compound & case & theory & remark & result \\
\hline
bare molybdenum(110) & Mo(CO)6 adsorbed on a full inhibitor layer of butylphosphonic acid (bound by BuPO3H2 → PC4H10O3* + ½ H2; 5.9 per nm²), 1.54 nm² supercell & r2SCAN+rVV10 & - & minimum O(molecule)–H(inhibitor) distance 2.59 Å; vertical distance of the precursor's Mo above the undisturbed layer's highest heavy atom 3.9 Å; Bader net charge of the adsorbate -0.09 e \\
bare copper(111) & tricarbonyl(trimethylenemethane)ruthenium adsorbed on a full inhibitor layer of 1-octanethiol (bound by OctSH → C8H17S* + ½ H2; 6.1 per nm²), less one molecule per cell,, 1.48 nm² supercell & r2SCAN+rVV10 & - & minimum O(molecule)–H(inhibitor) distance 2.64 Å; vertical distance of the precursor's Ru above the undisturbed layer's highest heavy atom 1.7 Å; Bader net charge of the adsorbate -0.01 e \\
bare (100) face of TiN & tricarbonyl(2,3-dimethylbutadiene)ruthenium adsorbed on a full inhibitor layer of pyridine (bound by pyridine → C5H4N* + ½ H2; 4.5 per nm²), less one molecule per cell,, 1.78 nm² supercell & r2SCAN+rVV10 & its electronic state is in doubt & minimum O(molecule)–H(inhibitor) distance 2.52 Å; vertical distance of the precursor's Ru above the undisturbed layer's highest heavy atom 2.9 Å; Bader net charge of the adsorbate -0.02 e \\
amorphous Al2O3 with 7.2 OH per nm² & Mo(CO)6 adsorbed on a full inhibitor layer of methanesulfonic acid (bound by MeSO3H + OH* → CH3SO3* + H2O; 3.6 per nm²), 1.11 nm² cell & r2SCAN+rVV10 & one patch of a glass that a learned potential made; the slab has a lower form & minimum O(molecule)–H(inhibitor) distance 2.32 Å; vertical distance of the precursor's Mo above the undisturbed layer's highest heavy atom 1.2 Å; Bader net charge of the adsorbate -0.01 e \\
bare Ru(0001) & tetrakis(tert-butoxo)hafnium adsorbed on a full inhibitor layer of aniline (bound by aniline → C6H6N* + ½ H2; 1.9 per nm²), 1.57 nm² cell & r2SCAN+rVV10 & - & minimum O(molecule)–H(inhibitor) distance 2.19 Å; minimum Hf(molecule)–N(inhibitor) distance 2.41 Å; vertical distance of the precursor's Hf above the undisturbed layer's highest heavy atom 2.4 Å; Bader net charge of the adsorbate -0.08 e \\
bare tungsten(110) & dicarbonyl(methylcyclopentadienyl)(nitrosyl)molybdenum adsorbed on a full inhibitor layer of acetic acid (bound by AcOH → C2H3O2* + ½ H2; 7.4 per nm²), less one molecule per cell,, 1.48 nm² supercell & r2SCAN+rVV10 & - & minimum O(molecule)–H(inhibitor) distance 2.56 Å; vertical distance of the precursor's Mo above the undisturbed layer's highest heavy atom 4.0 Å; Bader net charge of the adsorbate -0.13 e \\
amorphous SiO2 with 4.1 OH per nm² & Mo(CO)6 adsorbed on a full inhibitor layer of butanoic acid (bound by nPrCOOH + OH* → C4H7O2* + H2O; 3.4 per nm²), 1.45 nm² cell & r2SCAN+rVV10 & one patch of a glass that a learned potential made; the slab has a lower form & minimum O(molecule)–H(inhibitor) distance 2.60 Å; vertical distance of the precursor's Mo above the undisturbed layer's highest heavy atom -0.3 Å; Bader net charge of the adsorbate -0.02 e \\